a collision-limit estimate on ωB97M-V//PBE0-D3(BJ) run on the gas-phase reaction GeH3Cl → GeH2Cl + H (remark: not checked against measurements) finished: maximum possible log10 k∞ at 200 °C, k∞ in s⁻¹ = -20.7, maximum possible log10 k∞ at 300 °C, k∞ in s⁻¹ = -14.0, maximum possible log10 k∞ at 400 °C, k∞ in s⁻¹ = -9.4
DFT-HSE06 run on diamond-cubic Ge in Fd3̄m, Mg substitutional (Mg(Ge)), ground-state structure at each charge state q finished: trace of the relaxation volume tensor for q = -2, EF at the VBM = 12.6 Å3, relaxation volume for q = -2, EF at the CBM = -3.7 Å3, slope of defect formation energy vs. (001) biaxial tensile strain, charge state -2, Fermi level at VBM = -74 meV/%, strain sensitivity of the charged-state formation energy at the VBM, q = -2, uniaxial tensile stress along [110], signed per unit tensile strain = -36 meV/%
r²SCAN-D4//rev-vdW-DF2 run on gaseous Ir4F20 in the saturated vapor over solid Ir4F20, molecular crystal, space group P21/c, Z = 2 in the primitive cell, hypothetical structure based on the Rh analogue (remark: the same calculation in rev-vdW-DF2 missed its lab check on differences between like compounds; melting and decomposition are ignored; the crystal's vibrations may need more k-points) finished: mole fraction in the saturated vapor at a total pressure of 1 Torr = 1
HSE06 on r²SCAN geometries run on amorphous Ga₂O₃, Ga atom (bonded to 5 O; 3.72 Å from the defect) at interstitial H (charge -1; as H on metal; nearest metals Ga at 1.6 Å, Ga at 2.0 Å, Ga at 2.7 Å, Ga at 2.8 Å and Ga at 3.2 Å) (remark: such values missed their lab check; a learned potential made the glass; usually not the lowest form at this charge) finished: ⁷¹Ga quadrupole coupling constant (C_Q) = -9.6 MHz